{"formula": "hydrogen loss from adsorbed SiH2Cl2 (SiH2Cl2* → SiHCl2* + H*) on the Si-terminated C54-TiSi2(111) slab carrying 1.7 preadsorbed C6H6/nm²", "case": "1.82 nm² cell", "xc": "rev-vdW-DF2", "remark": "this method missed its lab check on clean surfaces' barriers", "reverse activation barrier from the separately adsorbed products [eV]": 0.58, "energy of the transition state relative to the gas-phase reactant [eV]": -0.63}
{"formula": "otherwise H-saturated Si(001)(2×1) containing rebonded SB steps", "case": "reaction SiH2Br2(g) → SiH2Br* + Br* (dissociative adsorption) at two neighbouring rebonded atoms at a step's foot (bare Si and bare Si), 4.73 nm² cell", "xc": "HSE06-D3(BJ)//r²SCAN+rVV10", "remark": "r2SCAN+rVV10 missed its lab check on barriers; a lower path may exist", "activation barrier (from the adsorbed state) [eV]": -0.01, "transition-state energy (relative to the separated reactants) [eV]": -0.64, "reverse barrier [eV]": 2.32, "overall barrier (largest rise from any state to a later one) [eV]": 0.00}
{"formula": "the first transition state in the aqueous cleavage of the Sn-O bond of Sn(OH)3-OIn(OH)2(H2O) (a cluster model of an oxide of In, Ga, Zn or Sn, such as IGZO or ITO) by oxalic acid", "case": "3 further explicit waters, etchant at 1 mol/L, a path on which the metal first binds the new group; at this point: Sn-O forms", "xc": "ωB97M-V/SMD//B3LYP-D4", "Sn-O Wiberg bond order (forming bond)": 0.06}
{"formula": "B/Gd co-substituted wurtzite AlN with cation-site fractions of 4.17% B and 4.17% Gd", "case": "stress-free, one quasi-random Al44B2Gd2N48 cell, uniform polarization reversal through the layered hexagonal structure", "xc": "LDA", "remark": "not checked against measurements", "switching barrier [meV per formula unit]": 237.3, "energy of the reversed state relative to the start, with the dopants left in place [meV per formula unit]": -4.0}
{"formula": "HfO2", "sg": "Pca2_1", "case": "(H_i–Ta_Hf) defect complex, charge 0, C1 symmetry, local vibrational mode: the 3rd highest of 3", "xc": "r2SCAN", "isotope shift of the harmonic wavenumber (D in place of the defect's H) [cm-1]": -323.3, "harmonic H/D wavenumber ratio (D in place of the defect's H)": 1.362}
{"formula": "Mn substituting for Al at the Σ11 (113)[1-10] symmetric tilt grain boundary in L12 Al3Sc", "case": "0.9 solute atoms per nm²", "xc": "LDA + Landauer transport", "remark": "the same calculation in r2SCAN missed its lab check on pure metals' clean boundaries; what a magnetic solute adds depends strongly on the functional; may not be converged", "specific resistance added to the clean boundary's [fΩ m²]": -0.050, "specific resistance [fΩ m²]": 1.66, "mean electron reflection probability [%]": 48.8, "Landauer conductance per area [×10¹⁵ S/m²]": 0.2933}
{"formula": "Co", "sg": "P6_3/mmc", "case": "point defect He_i, ferromagnetic, under 1 bar of He, if no compound forms", "xc": "r²SCAN on rescaled RPBE geometries", "remark": "not checked against measurements; this functional tends to overestimate metals' moments", "log10 of the solubility in He atoms per host atom (100 °C)": -68.6, "log10 of the solubility in He atoms per host atom (400 °C)": -40.5, "log10 of the solubility in He atoms per host atom (800 °C)": -27.4}
{"formula": "amorphous indium gallium zinc oxide with an atomic ratio of In:Ga:Zn = 2:3:1", "case": "O atom (neighbours Ga at 1.88 Å (which has 5 O), Ga at 1.88 Å (4 O), In at 2.15 Å (6 O), Zn at 2.33 Å (5 O)), defect-free, quenched sample 6, 1 eV broadening, energy scale calibrated to ZnO's measured peak", "xc": "LAK with a full core hole on r²SCAN geometries", "remark": "such values missed their lab check; a learned potential made the glass", "onset of the O K-edge absorption (where the cross-section reaches 0.25 Mb) [eV]": 532.94, "centroid of the O K-edge absorption (over 528 to 548 eV) [eV]": 538.53, "peak energy of the O K-edge absorption (1st of 2 peaks) [eV]": 535.1, "peak energy of the O K-edge absorption (2nd of 2 peaks) [eV]": 537.7}
{"formula": "zinc-blende GaP", "sg": "F-43m", "case": "point defect Ga_P, net spin 1 μB at charge -1 and 0 μB at charge -2", "xc": "HSE06 + one-dimensional multiphonon theory", "remark": "other routes probably dominate; such values missed their lab check badly, and real capture can be far faster", "direct multiphonon capture cross-section at 300 K (electron capture at charge -1) [cm²]": 5.1e-23, "direct multiphonon capture cross-section at 450 K (electron capture at charge -1) [cm²]": 2.2e-21, "direct multiphonon capture coefficient at 300 K (electron capture at charge -1) [cm³/s]": 9.7e-16, "activation energy of the capture cross-section near 300 K (electron capture at charge -1) [eV]": 0.25}
{"formula": "monoclinic ZrO2", "sg": "P21/c", "case": "Sr on Zr's site next to Ta on Zr's site, charge 0, spin 1/2, about C1 symmetry, nucleus: Sr with 7 O at 2.33 to 2.47 Å, part of the defect, 2.38 Å from the atom with the most spin", "xc": "DD-PBE0 on HSE06 geometries", "remark": "this charge is never the stable one", "net spin on the atom (in its Voronoi cell) [electrons]": 0.017}
{"formula": "4H-SiC", "sg": "P63mc", "case": "Si on C's site next to interstitial O, 4H polytype, charge +1, spin 1/2, on the quasi-cubic site of C, about C1 symmetry, nucleus: Si with 1 O at 1.63 Å and 3 Si at 2.12 to 2.28 Å, part of the defect and with the most spin", "xc": "r²SCAN on HSE06 geometries", "remark": "this charge is never the stable one; the isotropic part lacks core polarization", "isotropic ²⁹Si hyperfine coupling a [MHz]": -82.2, "axial ²⁹Si hyperfine coupling b (A∥ = a + 2b) [MHz]": -53.9}
{"formula": "F-terminated Ge(111) with one F per top-layer Ge atom", "case": "etch step (*Ge)3GeF + NH3(g) → (*Ge)3Ge(NH2) + HF(g) (NH3 replacing F), 1.25 nm² cell", "xc": "transition-state theory on HSE06-D3(BJ)//r²SCAN+rVV10", "remark": "r2SCAN+rVV10 missed its lab check on barriers; the products lie above the transition state; the saddle may be that of another motion", "log10 of the rate of crossing the barrier in s⁻¹ (from the gas at 1 Torr, per free site, 250 °C)": 3.7, "log10 of the rate of crossing the barrier in s⁻¹ (from the gas at 1 Torr, per free site, 600 °C)": 3.0, "log10 of the rate constant of crossing the barrier in s⁻¹ (from an intermediate, 25 °C)": 5.5, "log10 of the rate constant of crossing the barrier in s⁻¹ (from an intermediate, 250 °C)": 8.7, "log10 of the rate constant of crossing the barrier in s⁻¹ (from an intermediate, 600 °C)": 10.3}